NaLi2MoO3F3 (R3) by LDA => bulk modulus B0 65 GPa
SnGeN2 (Ima2) by LDA (remark: doubtful: it includes the strain energy of another functional's geometry) => enthalpy of formation -0.2 eV atom⁻¹
francium copper arsenide FrCuAs (C2/m) by PBEsol => volume 31 A^3/atom
chromium rhodium selenide CrRh2Se4 (P-1), substitutional Ir impurity at the Rh site (Ir_Rh), 1 in 8 by r²SCAN => substitution energy 0.6 eV
intermetallic TiPd2Au4 (C2/m) by r²SCAN => enthalpy of formation -0.3 eV atom⁻¹
intermetallic Ti2V4W3(11-20) slab (P-3m1), 8.7 Å film by r²SCAN => vacuum work function 4.7 eV
In2Ga2SSe3 (Pm), sheet, 1 layer by rev-vdW-DF2 => average electron effective mass 0.19 m₀
intermetallic IrRhAl2(110) slab (Fm-3m), 6.3 Å film by r²SCAN => vacuum work function 4.9 eV
hafnium zirconium vanadium sulfide HfZrVS6 (R3) by HSE06+D3(BJ) => largest local magnetic moment (spin contribution) 1.069 μB
hafnium zirconium vanadium nitride Hf2Zr2VN5 (C2/m), (110) face, 11.9 Å film by PET-OMat-S (machine-learned potential) => γ_surf 2.3 J/m2
Cu2HgSnSe2Te2 (C2) by PET-OMAD-S (machine-learned potential) => enthalpy of formation -0.2 eV atom⁻¹
intermetallic Y2NiAl8 (P4/mmm), neutral Al vacancy (V_Al) (site 2 of 3), 33-atom cell by r²SCAN+SOC => mean density of states in a window of roughly ±0.4 eV centred on EF 0.308 states/eV per atom
Ge2N2O (Cmc21), Re substituting for Ge, 8.33% Re by GW (G0W0 from r²SCAN) => calculated largest gap near EF 2.269 eV, calculated ε(lowest unoccupied) − ε(highest occupied) 1.927 eV
scandium iron silicide ScFeSi (P4/nmm), neutral Sc self-interstitial (Sc_i), 24-atom cell by HSEsol => mean density of states in a window of roughly ±0.4 eV centred on EF 0.449 states/eV per atom
yttrium nickel selenide Y5NiSe4 (I4/m), (001) face, 11.4 Å film by r²SCAN => γ_surf 0.7 J/m2
calcium iridium silicide Ca2Ir3Si (R-3m) by r²SCAN => mean density of states in a window of roughly ±0.4 eV centred on EF 0.586 states/eV per atom
hexagonal tungsten trioxide (P6/mmm), substitutional Mn impurity at the W site (Mn_W), 1 in 6 by r²SCAN => largest local magnetic moment (spin contribution) 2.324 μB
NbNiGe (I4/mmm) by r²SCAN => calculated band gap 0.0 eV
Sc5Si2Sb (Fmmm), neutral Sc vacancy (4-fold site), 32-atom cell, from the pure elements by HSE06 (remark: doubtful: it includes the strain energy of another functional's geometry) => ΔEf 1.6 eV
SrYAu2Al2 (Pmn21) by v2-sregTM => mean density of states in a window of roughly ±0.4 eV centred on EF 0.567 states/eV per atom
scandium manganese germanide Sc2MnGe2 (P4/mbm), substitutional Mo impurity at the Mn site (Mo_Mn), 1 in 6 by PBEsol (remark: not the ground state) => mean density of states in a window of roughly ±0.4 eV centred on EF 0.752 states/eV per atom, spin polarization near EF -18.72 %, net spin magnetisation per cell 11.53 μB, largest local magnetic moment (spin contribution) 2.746 μB
magnesium hafnium sulfide MgHf4S8 (C2/m), neutral Hf vacancy (V_Hf) (site 2 of 2), 26-atom cell, from the pure elements by PET-OMat-S (machine-learned potential) => ΔEf 3.4 eV
HfTaPtS6 (Cm) by r²SCAN+D3(BJ) => lattice parameter a 13.13 Å, cell parameter along the b axis 3.522 Å, unit-cell parameter c 8.208 Å, density ρ 6.795 g/cc, nearest-neighbor distance averaged over all atoms 2.424 Å, mean bond length at the Hf site for 6-fold coordination 2.534 Å
Zn4AlIn3N4O4 (P1) by PBEsol => calculated band gap 0.6 eV